First-principles data

compound  symmetry  system  functional  remark  result  measured
(110)-oriented HfRhCuZn surface  F-43m  8.7 Å thick film  DFT-HSE06  -  near-Fermi-level density of states (DOS, window half-width ≈ 0.2 eV) 0.384 states/eV per atom  -
La3Rh9B2Ge  P-3m1  neutral La vacancy defect (Vac_{La}) (site 2 of 2), 30-site supercell  optB88-vdW  -  near-Fermi-level density of states (DOS, window half-width ≈ 0.4 eV) 0.756 states/eV per atom  -
ferroelectric LiNbO3  -  substitutional S impurity at the O site (S_{O}), site fraction 1/24  DFT (LDA)  -  calculated width of the largest electronic gap close to E_F 1.931 eV; calculated energy gap between occupied and unoccupied states 1.931 eV  undoped LiNbO3 (R3c): band gap = 4.0 eV (approximate value)
CdHg3Te4  Pmn2_1  -  DFT-HSE06  -  calculated width of the largest electronic gap close to E_F 0.470 eV; calculated energy gap between occupied and unoccupied states 0.470 eV  -
HfZr2TiS8  P-3m1  P substituting for S (site 1 of 4), 1 in 24  rVV10  -  calculated energy gap between occupied and unoccupied states 0.000 eV  -
monoclinic ZrO2  P21/c  Mg substituting for Zr, 1 in 8  MACE-MPA-0+D3(BJ) (machine-learned potential)  -  substitution energy 6.72 eV  -
Sc3Ag2Ga4  C2/m  (001) surface, 21.8 Å film  BEEF-vdW  doubtful: it includes the strain energy of another functional's geometry  surface energy γ 1.04 J m⁻²  -
InSb3S2Te4  P1  sheet, 2 layers  HISS  -  conduction band minimum below the vacuum level 4.94 eV  -
PdCrO4  Cmmm  -  AM05  doubtful: it includes the strain energy of another functional's geometry  heat of formation -1.15 eV/atom  -
Cu3Sn  P6_3/mmc  -  DFT-r2SCAN  -  near-Fermi-level density of states (DOS, window half-width ≈ 0.4 eV) 0.269 states/eV per atom  -
CdHgSSe  P3m1  -  SG4  -  elastic modulus C33 85.46 GPa; elastic modulus C44 12.18 GPa; ν_VRH 0.380  -
SrMg2O3  Immm  -  PBEsol+D3  -  calculated bandgap energy 3.27 eV  -